Calculated properties

Calculations on the reaction O-H* + Si(OMe)4 → O-Si(OMe)3* + MeOH (first ligand exchange) on (101)-oriented alpha-cristobalite SiO<sub>2</sub> with a silanol number of 4.9 OH/nm2 (all single silanols) (simulation cell of area 1.63 nm²) with rev-vdW-DF2//r2SCAN+rVV10 (remark: not checked against measurements) yield a binding energy of the reactant to the surface (negative if bound) of -1.02 eV, a reaction energy after byproduct desorption, relative to the separated reactants of -0.64 eV, an E(separated products) − E(separated reactants) at the best site found of -0.80 eV, an energy change on going from infinitely separated reactants to surface-bound products, before any desorb of -0.83 eV and a desorption energy of the gaseous byproduct of 0.19 eV.